DFT (r2SCAN) run on Nb1 S1 V2 (Cmcm, orthorhombic) finished: ε1 at 633 nm = 0.05, Im(ε) at 633 nm = 26
r2SCAN+rVV10 run on Ba6 Ge1 P2 (C2/m, monoclinic) finished: logarithmic volume derivative of the magnetic moment = -0.21, bulk modulus = 20.6 GPa
r2SCAN+rVV10 shifted to the HSE06 gap run on dirubidium tetrathiomolybdate (Pnma, orthorhombic) finished: zero-frequency electronic refractive index = 2.31, ε_inf = 5.35, n at 589 nm = 2.64, long-wavelength birefringence = 0.038, Δn(589 nm) = 0.103, direct absorption edge (α = 1 μm⁻¹) = 2.45 eV
r2SCAN+U shifted to the HSE06 gap run on Ce1 K1 O4 Ti1 (P4/nmm, tetragonal) finished: computed onset energy in excess of the band gap Eg = 0.56 eV, direct absorption edge (α = 10 μm⁻¹) = 5.66 eV, α at 589 nm (direct transitions only) = 0.0062 per μm, theoretical maximum power conversion efficiency of a 0.5 μm thick solar cell from direct absorption = 8.4 %